Calculated properties

Calculations on tetragonal (P42/nmc) HfO2 with Y on 3.12% of the cation sites and P on 3.12% of the cation sites (stress-free, one quasi-random Hf30YPO64 cell) with r2SCAN+rVV10 (remark: not checked against measurements; the tetragonal cell is distorted, and is tetragonal only on average; the cell is held, and may deform if free) yield a tr(ε∞)/3 of 4.66. Calculations on polar orthorhombic (Pca21) Hf0.5Zr0.5O2 with Gd on 12.5% of the cation sites and F on 6.25% of the anion sites (stress-free, one quasi-random Hf14Zr14Gd4O60F4 cell) with r2SCAN (remark: not checked against measurements) yield a tr(ε∞)/3 of 4.66.